Calculated properties

Ti2AlC (0001) covered by Co2MnAl (111) / r²SCAN+rVV10 / shortest interfacial contact distance 2.32 Å